Computed values

* SbO(AsO4) (P212121): HSE06 calculated E$_{g}$^dir 4.09 eV, calculated fundamental gap including spin–orbit effects 4.07 eV